DFT results

Pb4GeTe5 [I4], (110) surface, 7.1 Å film by r2SCAN => ionisation energy 4.79 eV
Co1 Pd1 Y4 (001) [C2/c, monoclinic], thickness t = 10.2 Å by PBEsol => workfunction 3.03 eV
Ag1 Ba1 Sb1 [P-6m2, hexagonal], Bi substituting for Sb (Bi_Sb) (site 2 of 2), 1 of 12 replaced by LDA (remark: doubtful: it includes the strain energy of another functional's geometry) => ΔE_sub 0.40 eV
Hf1 S2 Se2 V1, neutral Hf vacancy (Vac_Hf) in a sheet, 36-atom simulation cell by HSE06 (remark: doubtful) => workfunction 6.10 eV
Au1 Bi2 Cs3 Rb2 (10-10) [R-3m, rhombohedral], thickness t = 5.5 Å by HISS (remark: doubtful: the gap is so narrow that the bands may be crossed or inverted) => calculated electronic band gap 0.05 eV
Br3 Cs1 Zn1 (001) [C2/m, monoclinic], thickness t = 11.6 Å by HSE06 => surface energy 0.05 J/m2
Co1 P1 S1 [Pmn2_1, orthorhombic] by HISS => calculated smallest valence-to-conduction band gap at the same k-point 2.413 eV
O3 Te1 [P6_322, hexagonal], neutral Te vacancy (V_Te), 48-atom supercell, O-rich conditions by PBEsol => formation enthalpy 8.70 eV